Computed values

## La2GaAlO6 [R-3]
r²SCAN results
static permittivity: 28

## NaLiSc2O4 [R-3m]
r²SCAN results
static permittivity: 18

## Hg3PCl3 [P-3m1]
r2SCAN+rVV10 results
static permittivity: 18